Simulation summary

| compound | symmetry | system | theory | remark | result |
|---|---|---|---|---|---|
| CdSe | #216 | in tension along [110], other stresses relaxed | DFT (r2SCAN) | - | lateral strain in the [001] direction at 15% elongation -14.2 %; lateral strain in the [001] direction at 17.5% elongation -17.1 %; lateral strain in the [001] direction at 20% elongation -20.3 %; lateral strain in the [001] direction at 22.5% elongation -23.5 % |
| zircon (ZrSiO4) | - | fluorine-for-oxygen substitution next to a phosphorus-for-silicon substitution (F_O–P_Si), charge +1, spin 1/2, about Cs symmetry, nucleus: F with 2 Zr at 2.09 to 2.23 Å and 1 O at 2.40 Å, part of the defect, 2.65 Å from the atom with the most spin | hybrid DFT (HSE06) | this charge is never the stable one | site spin magnetisation (Voronoi-cell integration) 0.000 electrons |
| the reactant complex of the gas-phase ligand exchange TaH2I3 + AlH3 → TaH3I2 + AlH2I | - | singlet | ωB97M-V//ωB97X-D3(BJ) | not checked against measurements | relative enthalpy at 298 K (vs. separated reactants) -133.6 kJ/mol |
| free-standing (011)-oriented film of polar orthorhombic HfO2 (Pmn21, 5 cation layers thick) | - | indexed on a 3.4 × 5.1 × 3.8 Å cell, at +1.5% biaxial strain, bare | r2SCAN+rVV10 | not checked against measurements; includes the effect of the field from its faces' net charge; it may have no barrier to the lower form; only metastable | energy relative to the most stable structure found for this film 86 meV per cation |